underdense amorphous InGaZnO4 of density 4.75 g/cm³, In atom (bonded to 5 O; to 6 O without the defect; 2.62 Å from the defect) at an O vacancy holding one H (charge -1; as H on metal; the missing O was bonded to 2 In, 1 Ga and 1 Zn; nearest metals Ga at 1.7 Å, Zn at 2.6 Å, In at 2.6 Å, In at 3.0 Å and Zn at 3.4 Å) by LAK on r²SCAN geometries (remark: such values missed their lab check, which had only other elements; a learned potential made the glass; it may ionize in a larger cell; metals trap two of the electrons, and in HSE06 such forms are almost never as stable as charge +1; includes a lasting rearrangement of the glass) => ¹¹⁵In C_Q 249 MHz